According to r2SCAN+rVV10, Pa-3 PdSb2(100) on F-43m ScNiBi(100) has a shortest interatomic distance across the interface of 2.80 Å and an interfacial dipole shift of 1.07 eV.
According to r2SCAN+rVV10, YZn (111) deposited on Sb2Te3 (0001) has a shortest interatomic distance across the interface of 2.61 Å and an interfacial dipole shift of -2.04 eV.
According to r2SCAN+rVV10, Ru (0001) deposited on La2Pd2O5 (110) has a shortest interatomic distance across the interface of 2.05 Å and an interfacial dipole shift of 2.23 eV.
According to r2SCAN+rVV10, Ta2N (10-10) deposited on CuBS2 (101) has a shortest interatomic distance across the interface of 2.06 Å and an interfacial dipole shift of -0.06 eV.
According to r2SCAN+rVV10, LaMg (100) deposited on TaN (11-20) [P-62m] has a shortest interatomic distance across the interface of 2.29 Å.
According to r2SCAN+rVV10, Pt2B (0001) deposited on GaP (111)B has a shortest interatomic distance across the interface of 2.45 Å and an interfacial dipole shift of -0.33 eV.
According to r2SCAN+rVV10, SrGa4 (101) deposited on GeSb2Te4 (0001) has a shortest interatomic distance across the interface of 2.68 Å and an interfacial dipole shift of -2.16 eV.
At the r2SCAN+rVV10 level, P63/mmc Ho(10-11) on F-43m BAs(110) shows a shortest interatomic distance across the interface of 2.47 Å and an interfacial dipole shift of -1.71 eV.